DFT results

Compound & Space group & System & Functional & Remark & Result \\
\hline
copper selenophosphate & I4̄2m & arsenic dopant on a phosphorus site, 1/4 substitution & r2SCAN & - & ΔE_sub 0.1 eV \\
CaRuAsF & P4/nmm & - & GAM & doubtful: it includes the strain energy of another functional's geometry & E_f -1.7 eV per atom \\
ScNb8 & I4/mmm & - & r2SCAN & - & length of lattice vector a 10.04 Å; c lattice constant 3.319 Å; density 7.822 g/cm3; average nearest-neighbor distance 2.789 Å; average distance from Nb to its 8 nearest neighbors 2.879 Å \\
ZrSnSe₄ & - & scandium dopant on a zirconium site in a sheet, 1/4 substitution & r2SCAN & - & work function Φ 6.5 eV \\
CaTiIr₂Ge & I4̄m2 & (100) surface, 4.0-Å-thick slab & HSE06 & - & work function Φ 3.4 eV \\
černýite (copper cadmium tin sulphide) & - & iodine dopant on a sulfur site, 1/16 substitution & PBEsol & doubtful: it includes the strain energy of another functional's geometry & ΔE_sub 1.0 eV \\
Cr₃MoB₄ & Cm & - & PBEsol & - & computed band gap E_g 0.0 eV \\
ZrCl & - & neutral Zr vacancy in a sheet, 36-atom cell, Zr-rich & SevenNet-l3i5 (machine-learned potential) & - & defect formation energy 1.9 eV \\
Al₄N₃P & Pm & silicon dopant on a nitrogen site (site 2 of 3), 1/12 substitution & r2SCAN & - & total magnetization of the cell 1 Bohr magnetons; maximum local spin moment 0.202 Bohr magnetons \\
ordered Zr₀.₇₅Ti₀.₂₅As & P3m1 & (112̄0) surface, 5.6-Å-thick slab & r2SCAN+SOC & doubtful: it includes the strain energy of another functional's geometry & specific surface energy 1.5 J/m2 \\
HfCuSiAs & P4/nmm & (100) surface, 3.6-Å-thick slab & r2SCAN+SOC & - & mean density of states in a window of roughly ±0.2 eV centred on E_F 0.344 states/eV per atom \\
FeNb2O6 & C2/m & (010) surface, 3.7 Å film & r2SCAN+rVV10 & - & CBM depth below vacuum 3.8 eV \\